Simulation summary

formula  space group  method  result
SrPtAl  Pnma  r2SCAN meta-GGA  Sr-4d N(EF) per eV per Sr atom 0.39; Pt-5d N(EF) per eV per Pt atom 0.23; Al-3p N(EF) per eV per Al atom 0.58
HfNiAl2  P4/mmm  r2SCAN meta-GGA  Hf-5d N(EF) per eV per Hf atom 0.70; Ni-3d N(EF) per eV per Ni atom 0.33; Al-3p N(EF) per eV per Al atom 0.18
CaMg9Ni3  C2/m  r2SCAN meta-GGA  Ca-3d N(EF) per eV per Ca atom 0.79; Ni-3d N(EF) per eV per Ni atom 0.51
Ag5SbO4  C2/m  r2SCAN meta-GGA  Ag-4d N(EF) per eV per Ag atom 0.037; Sb-5s N(EF) per eV per Sb atom 0.003; Sb-5p N(EF) per eV per Sb atom 0.012; O-2p N(EF) per eV per O atom 0.078
Ba2InTeS5  Cmc2_1  r2SCAN+rVV10  Ba-5d N(EF) per eV per Ba atom 0.021; In-5s N(EF) per eV per In atom 0.001; In-5p N(EF) per eV per In atom 0.004; Te-5s N(EF) per eV per Te atom 0.003; Te-5p N(EF) per eV per Te atom 0.29; S-3p N(EF) per eV per S atom 0.041
gamma-nickel  -  r2SCAN meta-GGA  Ni-3d N(EF) per eV per Ni atom 1.10
TlCuSbTe3  P2_1/m  r2SCAN+rVV10  Tl-6s N(EF) per eV per Tl atom 0.090; Tl-6p N(EF) per eV per Tl atom 0.080; Cu-3d N(EF) per eV per Cu atom 0.26; Sb-5s N(EF) per eV per Sb atom 0.17; Sb-5p N(EF) per eV per Sb atom 0.055; Te-5s N(EF) per eV per Te atom 0.006
Hf5TaRh4  P4/mmm  r2SCAN meta-GGA  Hf-5d N(EF) per eV per Hf atom 0.58; Ta-5d N(EF) per eV per Ta atom 0.95; Rh-4d N(EF) per eV per Rh atom 0.45